Calculated properties

When InGaZnO4 (space group R3m) with 4% Si substitution on the In sublattice (4.9×10²⁰ cm⁻³) (crystal with separate Ga and Zn layers, neutral dopants in a periodic supercell, undoped r2SCAN lattice parameters, without SOC) is calculated with DFT (r2SCAN) (remark: not checked against measurements), the v_doped/v_undoped (band velocity at the Fermi surface, supercell folding corrected) is 0.99, the unfolded spectral weight at the Fermi level is 98 %, the site-projected band weight on Si (Fermi surface) is 0.5 % and the band weight on replaced host atom (undoped, at FS) is 1.2 %.
When arsenic-doped germanium (Fd-3m) with a substitutional dopant concentration of 3.4×10²⁰ cm⁻³ (0.781 at.%) (periodically doped with neutral impurities, r2SCAN cell parameters from before doping, excluding SOC, CB edge read at the L point) is calculated with DFT (r2SCAN) (remark: not checked against measurements), the v_doped/v_undoped (band velocity at the Fermi surface, supercell folding corrected) is 1.03, the unfolded spectral weight at the Fermi level is 96 %, the site-projected band weight on As (Fermi surface) is 5.0 % and the band weight on replaced host atom (undoped, at FS) is 0.8 %.
When ZnO:Sc (P63mc, [Sc] = 1.2×10²¹ cm⁻³, 2.78% of Zn sites) (periodically repeated neutral dopants, lattice constants fixed at the undoped r2SCAN values, no SOC) is calculated with LAK on r²SCAN geometries (remark: not checked against measurements), the v_doped/v_undoped (band velocity at the Fermi surface, supercell folding corrected) is 0.99, the unfolded spectral weight at the Fermi level is 98 %, the site-projected band weight on Sc (Fermi surface) is 1.1 % and the band weight on replaced host atom (undoped, at FS) is 1.2 %.
We ran LAK on r²SCAN geometries on SiGe (space group F-43m) doped with 3.7×10²⁰ cm⁻³ P occupying 1.56% of the Si sublattice (long-range-ordered alloy, regularly spaced neutral dopants, constrained to the pristine r2SCAN cell, no SO coupling) (remark: not checked against measurements) and found that its v_doped/v_undoped (band velocity at the Fermi surface, supercell folding corrected) is 0.95, its unfolded spectral weight at the Fermi level is 80 %, its site-projected band weight on P (Fermi surface) is 6.4 % and its band weight on replaced host atom (undoped, at FS) is 0.7 %.
When aluminum-doped germanium (Fd-3m) with a substitutional dopant concentration of 3.4×10²⁰ cm⁻³ (0.781 at.%) (periodically doped with neutral impurities, r2SCAN cell parameters from before doping, excluding SOC, CB edge read at the L point) is calculated with LAK on r²SCAN geometries (remark: not checked against measurements), the v_doped/v_undoped (band velocity at the Fermi surface, supercell folding corrected) is 0.99, the unfolded spectral weight at the Fermi level is 97 %, the site-projected band weight on Al (Fermi surface) is 1.0 % and the band weight on replaced host atom (undoped, at FS) is 0.8 %.
When B-doped SiGe (F-43m, 6.25% of Si sites substituted, 1.5×10²¹ cm⁻³) (long-range-ordered alloy, regularly spaced neutral dopants, constrained to the pristine r2SCAN cell, no SO coupling) is calculated with TASK on r²SCAN geometries (remark: not checked against measurements), the v_doped/v_undoped (band velocity at the Fermi surface, supercell folding corrected) is 1, the unfolded spectral weight at the Fermi level is 99 %, the site-projected band weight on B (Fermi surface) is 3.3 % and the band weight on replaced host atom (undoped, at FS) is 2.5 %.
We ran HSE06 on r²SCAN geometries on Ta-substituted In2O3 (Ia-3, 3.12% of In atoms replaced, dopant density 9.5×10²⁰ cm⁻³) (ordered neutral dopants, site CN = 6 (O neighbors), undoped-host lattice (r2SCAN), site sym. 2, w/o SOC) (remark: not checked against measurements; another form is close in energy, and other methods may prefer it) and found that its v_doped/v_undoped (band velocity at the Fermi surface, supercell folding corrected) is 0.96, its unfolded spectral weight at the Fermi level is 92 %, its site-projected band weight on Ta (Fermi surface) is 3.4 % and its band weight on replaced host atom (undoped, at FS) is 1.6 %.
When Al-substituted In2O3 (Ia-3, 1.56% of In atoms replaced, dopant density 4.8×10²⁰ cm⁻³) (ordered neutral dopants, site CN = 6 (O neighbors), undoped-host lattice (r2SCAN), site sym. -3, w/o SOC) is calculated with TASK on r²SCAN geometries (remark: not checked against measurements; another form is close in energy, and other methods may prefer it), the conduction band velocity normalized to the undoped band's at the level one electron per dopant would reach (corrected for the dopant array's band folding) is 0.99, the conduction-band unfolding weight at the nominal Fermi energy for one electron per impurity is 99 %, the fraction of conduction-band weight on aluminum at the level one electron per dopant would fill to is 0.2 % and the site-projected conduction-band weight (replaced atom, before doping, at the level reached with one electron per dopant) is 0.9 %.
When SnO2 (P42/mnm) with Br on 2.08% of the O sites (1.1×10²¹ cm⁻³) (periodic array of neutral dopants, at the undoped r2SCAN lattice, site symmetry m, no spin-orbit coupling) is calculated with LAK on r²SCAN geometries (remark: not checked against measurements; another form is close in energy, and other methods may prefer it), the v_doped/v_undoped (band velocity at the Fermi surface, supercell folding corrected) is 1, the unfolded spectral weight at the Fermi level is 95 %, the site-projected band weight on Br (Fermi surface) is 1.6 % and the band weight on replaced host atom (undoped, at FS) is 0.9 %.
We ran HSE06 on r²SCAN geometries on the Fd-3m germanium host with boron impurities at 3.12% occupancy of the Ge site (1.4×10²¹ cm⁻³) (periodically doped with neutral impurities, r2SCAN cell parameters from before doping, excluding SOC, CB edge read at the L point) (remark: not checked against measurements) and found that its v_doped/v_undoped (band velocity at the Fermi surface, supercell folding corrected) is 0.99, its unfolded spectral weight at the Fermi level is 98 %, its site-projected band weight on B (Fermi surface) is 2.3 % and its band weight on replaced host atom (undoped, at FS) is 3.1 %.
When InGaZnO4 (R3m) containing 3.1×10²¹ cm⁻³ of Sc_Zn defects (25% of Zn sites) (crystal with separate Ga and Zn layers, neutral dopants in a periodic supercell, undoped r2SCAN lattice parameters, without SOC) is calculated with TASK on r²SCAN geometries (remark: not checked against measurements), the v_doped/v_undoped (band velocity at the Fermi surface, supercell folding corrected) is 1, the unfolded spectral weight at the Fermi level is 97 %, the site-projected band weight on Sc (Fermi surface) is 1.3 % and the band weight on replaced host atom (undoped, at FS) is 1.9 %.
We ran HSE06 on r²SCAN geometries on 3C-SiC:Ge (F-43m, [Ge] = 1.8×10²¹ cm⁻³, 3.7% of Si sites) (periodically repeated neutral dopants, lattice constants fixed at the undoped r2SCAN values, no SOC) (remark: not checked against measurements) and found that its conduction band velocity normalized to the undoped band's at the level one electron per dopant would reach (corrected for the dopant array's band folding) is 1, its conduction-band unfolding weight at the nominal Fermi energy for one electron per impurity is 99 %, its fraction of conduction-band weight on germanium at the level one electron per dopant would fill to is 2.7 % and its site-projected conduction-band weight (replaced atom, before doping, at the level reached with one electron per dopant) is 2.5 %.
We ran TASK on r²SCAN+rVV10 geometries on 2H-MoSe2 (P63/mmc) with a substitutional Ta_Mo density of 6.7×10²⁰ cm⁻³ (4.17% of the Mo sublattice) (layered bulk crystal, periodic neutral dopants, pristine r2SCAN+rVV10 cell, no SOC) (remark: not checked against measurements) and found that its v_doped/v_undoped (band velocity at the Fermi surface, supercell folding corrected) is 0.92, its unfolded spectral weight at the Fermi level is 75 %, its site-projected band weight on Ta (Fermi surface) is 5.8 % and its band weight on replaced host atom (undoped, at FS) is 3.2 %.
When 3C-SiC:Ga (F-43m, [Ga] = 3.0×10²¹ cm⁻³, 6.25% of Si sites) (periodically repeated neutral dopants, lattice constants fixed at the undoped r2SCAN values, no SOC) is calculated with TASK on r²SCAN geometries (remark: not checked against measurements), the v_doped/v_undoped (band velocity at the Fermi surface, supercell folding corrected) is 0.96, the unfolded spectral weight at the Fermi level is 72 %, the site-projected band weight on Ga (Fermi surface) is 7.5 % and the band weight on replaced host atom (undoped, at FS) is 1.7 %.
We ran TASK on r²SCAN geometries on SnO2 (P42/mnm) with Ti on 3.12% of the Sn sites (8.6×10²⁰ cm⁻³) (periodic array of neutral dopants, at the undoped r2SCAN lattice, no spin-orbit coupling) (remark: not checked against measurements) and found that its conduction band velocity normalized to the undoped band's at the level one electron per dopant would reach (corrected for the dopant array's band folding) is 0.95, its conduction-band unfolding weight at the nominal Fermi energy for one electron per impurity is 85 %, its fraction of conduction-band weight on titanium at the level one electron per dopant would fill to is 6.9 % and its site-projected conduction-band weight (replaced atom, before doping, at the level reached with one electron per dopant) is 1.7 %.
When tin-doped 4H-SiC (P6_3mc) containing 3.0×10²¹ cm⁻³ of substitutional Sn_C (6.25% of that sublattice) (r2SCAN cell dimensions of the dopant-free crystal, periodic neutral dopants, h site 4-fold coordinated by Si, local point group 3m, spin-orbit effects excluded) is calculated with TASK on r²SCAN geometries (remark: not checked against measurements; another form is close in energy, and other methods may prefer it; the doped cell is a semimetal), the conduction band velocity normalized to the undoped band's at the level one electron per dopant would reach (corrected for the dopant array's band folding) is 0.92, the conduction-band unfolding weight at the nominal Fermi energy for one electron per impurity is 73 %, the fraction of conduction-band weight on tin at the level one electron per dopant would fill to is 5.4 % and the site-projected conduction-band weight (replaced atom, before doping, at the level reached with one electron per dopant) is 1.5 %.
When Hf-substituted In2O3 (Ia-3, 3.12% of In atoms replaced, dopant density 9.5×10²⁰ cm⁻³) (ordered neutral dopants, site CN = 6 (O neighbors), undoped-host lattice (r2SCAN), site sym. 2, w/o SOC) is calculated with TASK on r²SCAN geometries (remark: not checked against measurements; another form is close in energy, and other methods may prefer it), the v_doped/v_undoped (band velocity at the Fermi surface, supercell folding corrected) is 0.98, the unfolded spectral weight at the Fermi level is 98 %, the site-projected band weight on Hf (Fermi surface) is 0.6 % and the band weight on replaced host atom (undoped, at FS) is 1.7 %.
We ran TASK on r²SCAN geometries on InGaZnO4 (R3m) containing 1.4×10²¹ cm⁻³ of Hf_In defects (11.1% of In sites) (crystal with separate Ga and Zn layers, neutral dopants in a periodic supercell, undoped r2SCAN lattice parameters, Cs site symmetry, without SOC) (remark: not checked against measurements; another form is close in energy, and other methods may prefer it) and found that its v_doped/v_undoped (band velocity at the Fermi surface, supercell folding corrected) is 0.97, its unfolded spectral weight at the Fermi level is 97 %, its site-projected band weight on Hf (Fermi surface) is 1.1 % and its band weight on replaced host atom (undoped, at FS) is 2.8 %.
When antimony-doped germanium (Fd-3m) with a substitutional dopant concentration of 6.8×10²⁰ cm⁻³ (1.56 at.%) (periodically doped with neutral impurities, r2SCAN cell parameters from before doping, excluding SOC, CB edge read at the L point) is calculated with TASK on r²SCAN geometries (remark: not checked against measurements), the v_doped/v_undoped (band velocity at the Fermi surface, supercell folding corrected) is 1, the unfolded spectral weight at the Fermi level is 98 %, the site-projected band weight on Sb (Fermi surface) is 3.4 % and the band weight on replaced host atom (undoped, at FS) is 1.6 %.
When β-Ga2O3:Si (C2/m, [Si] = 6.3×10²⁰ cm⁻³, on 1.67% of Ga sites) (periodically repeated neutral dopants, site with 4 O neighbors, r2SCAN lattice constants of the pristine host, no SOC) is calculated with LAK on r²SCAN geometries (remark: not checked against measurements), the v_doped/v_undoped (band velocity at the Fermi surface, supercell folding corrected) is 0.99, the unfolded spectral weight at the Fermi level is 99 %, the site-projected band weight on Si (Fermi surface) is 0.3 % and the band weight on replaced host atom (undoped, at FS) is 0.8 %.
When arsenic-doped 4H-SiC (P6_3mc) containing 1.0×10²¹ cm⁻³ of substitutional As_Si (2.08% of that sublattice) (neutral dopants periodically arranged on quasi-cubic sites (4 C neighbors, symmetry 3m), undoped lattice constants from r2SCAN, SOC omitted) is calculated with LAK on r²SCAN geometries (remark: not checked against measurements; another form is close in energy, and other methods may prefer it), the v_doped/v_undoped (band velocity at the Fermi surface, supercell folding corrected) is 0.95, the unfolded spectral weight at the Fermi level is 95 %, the site-projected band weight on As (Fermi surface) is 6.9 % and the band weight on replaced host atom (undoped, at FS) is 1.3 %.
We ran HSE06 on r²SCAN geometries on In2O3 (space group Ia-3) with 6.25% of the In atoms replaced by Hf (1.9×10²¹ cm⁻³) (ordered neutral dopants, site CN = 6 (O neighbors), undoped-host lattice (r2SCAN), site sym. 2, w/o SOC) (remark: not checked against measurements; another form is close in energy, and other methods may prefer it) and found that its v_doped/v_undoped (band velocity at the Fermi surface, supercell folding corrected) is 0.99, its unfolded spectral weight at the Fermi level is 96 %, its site-projected band weight on Hf (Fermi surface) is 1.8 % and its band weight on replaced host atom (undoped, at FS) is 3.2 %.
When antimony-doped 4H-SiC (P6_3mc) containing 1.3×10²¹ cm⁻³ of substitutional Sb_C (2.78% of that sublattice) (r2SCAN cell dimensions of the dopant-free crystal, periodic neutral dopants, h site 4-fold coordinated by Si, local point group 3m, spin-orbit effects excluded) is calculated with HSE06 on r²SCAN geometries (remark: not checked against measurements; another form is close in energy, and other methods may prefer it), the v_doped/v_undoped (band velocity at the Fermi surface, supercell folding corrected) is 0.99, the unfolded spectral weight at the Fermi level is 72 %, the site-projected band weight on Sb (Fermi surface) is 5.5 % and the band weight on replaced host atom (undoped, at FS) is 0.7 %.
When the Fd-3m germanium host with indium impurities at 3.12% occupancy of the Ge site (1.4×10²¹ cm⁻³) (periodically doped with neutral impurities, r2SCAN cell parameters from before doping, excluding SOC, CB edge read at the L point) is calculated with TASK on r²SCAN geometries (remark: not checked against measurements), the v_doped/v_undoped (band velocity at the Fermi surface, supercell folding corrected) is 0.99, the unfolded spectral weight at the Fermi level is 80 %, the site-projected band weight on In (Fermi surface) is 7.4 % and the band weight on replaced host atom (undoped, at FS) is 3.1 %.
We ran HSE06 on r²SCAN geometries on 3C-SiC:Ge (F-43m, [Ge] = 1.5×10²¹ cm⁻³, 3.12% of Si sites) (periodically repeated neutral dopants, lattice constants fixed at the undoped r2SCAN values, no SOC) (remark: not checked against measurements) and found that its conduction band velocity normalized to the undoped band's at the level one electron per dopant would reach (corrected for the dopant array's band folding) is 1, its conduction-band unfolding weight at the nominal Fermi energy for one electron per impurity is 99 %, its fraction of conduction-band weight on germanium at the level one electron per dopant would fill to is 2.3 % and its site-projected conduction-band weight (replaced atom, before doping, at the level reached with one electron per dopant) is 2.2 %.
When InP (space group F-43m) doped with 7.3×10²⁰ cm⁻³ Cd occupying 3.7% of the In sublattice (ordered doping with neutral centers, lattice parameters constrained to undoped r2SCAN+rVV10 values, excluding spin-orbit coupling) is calculated with LAK on r²SCAN geometries (remark: not checked against measurements), the v_doped/v_undoped (band velocity at the Fermi surface, supercell folding corrected) is 0.98, the unfolded spectral weight at the Fermi level is 90 %, the site-projected band weight on Cd (Fermi surface) is 3.8 % and the band weight on replaced host atom (undoped, at FS) is 1.0 %.
We ran TASK on r²SCAN geometries on InGaZnO4 (R3m) containing 1.4×10²¹ cm⁻³ of Si_Ga defects (11.1% of Ga sites) (crystal with separate Ga and Zn layers, neutral dopants in a periodic supercell, undoped r2SCAN lattice parameters, without SOC) (remark: not checked against measurements) and found that its v_doped/v_undoped (band velocity at the Fermi surface, supercell folding corrected) is 0.99, its unfolded spectral weight at the Fermi level is 98 %, its site-projected band weight on Si (Fermi surface) is 0.9 % and its band weight on replaced host atom (undoped, at FS) is 2.1 %.
When GaN (space group P63mc) with 2.08% S occupancy of the N sites (9.2×10²⁰ S atoms per cm³) (periodically repeated neutral dopants, lattice constants fixed at the undoped r2SCAN values, no SOC) is calculated with HSE06 on r²SCAN geometries (remark: not checked against measurements), the v_doped/v_undoped (band velocity at the Fermi surface, supercell folding corrected) is 1.01, the unfolded spectral weight at the Fermi level is 97 %, the site-projected band weight on S (Fermi surface) is 0.7 % and the band weight on replaced host atom (undoped, at FS) is 1.4 %.
We ran TASK on r²SCAN geometries on GaAs (space group F-43m) doped with 3.4×10²⁰ cm⁻³ Zn occupying 1.56% of the Ga sublattice (periodically repeated neutral dopants, lattice constants fixed at the undoped r2SCAN values, no SOC) (remark: not checked against measurements) and found that its v_doped/v_undoped (band velocity at the Fermi surface, supercell folding corrected) is 0.98, its unfolded spectral weight at the Fermi level is 95 %, its site-projected band weight on Zn (Fermi surface) is 1.6 % and its band weight on replaced host atom (undoped, at FS) is 0.4 %.
When heavily germanium-doped 3C-SiC (F-43m) with 1.56% silicon-site substitution (7.6×10²⁰ cm⁻³) (periodically repeated neutral dopants, lattice constants fixed at the undoped r2SCAN values, no SOC) is calculated with LAK on r²SCAN geometries (remark: not checked against measurements), the conduction band velocity normalized to the undoped band's at the level one electron per dopant would reach (corrected for the dopant array's band folding) is 1, the conduction-band unfolding weight at the nominal Fermi energy for one electron per impurity is 100 %, the fraction of conduction-band weight on germanium at the level one electron per dopant would fill to is 1.2 % and the site-projected conduction-band weight (replaced atom, before doping, at the level reached with one electron per dopant) is 1.2 %.
We ran HSE06 on r²SCAN geometries on heavily phosphorus-doped 3C-SiC (F-43m) with 1.56% carbon-site substitution (7.6×10²⁰ cm⁻³) (periodically repeated neutral dopants, lattice constants fixed at the undoped r2SCAN values, no SOC) (remark: not checked against measurements) and found that its v_doped/v_undoped (band velocity at the Fermi surface, supercell folding corrected) is 1.01, its unfolded spectral weight at the Fermi level is 95 %, its site-projected band weight on P (Fermi surface) is 1.9 % and its band weight on replaced host atom (undoped, at FS) is 0.4 %.
We ran LAK on r²SCAN geometries on the Fd-3m silicon host with tellurium impurities at 3.12% occupancy of the Si site (1.5×10²¹ cm⁻³) (periodically repeated neutral dopants, lattice constants fixed at the undoped r2SCAN values, no SOC) (remark: not checked against measurements; the mass is rough, as the band is strongly mixed) and found that its v_doped/v_undoped (band velocity at the Fermi surface, supercell folding corrected) is 0.96.